Task: estimate the PBE result for Al₂NP [No. 160] (-0.75% biaxial strain in the (0001) plane).
Answer: lattice constant a 3.457 Å, c-axis length 17.54 Å, mass density 2.715 g/cc, avg. NN distance rNN 2.037 Å, minimum distance from N to its nearest neighbors 1.913 Å and distance from nitrogen to the furthest atom in its first coordination sphere 2.065 Å

Q: What does PET-OMat-S (machine-learned potential) give for Hf₂NbMoC₄ [No. 160]?
A: The K0 is 267 GPa.